Simulation summary

We ran r2SCAN on monoclinic ScHf$_3$TiMoN$_6$ (C2) and found that its volume per atom is 11.0 A^3/atom.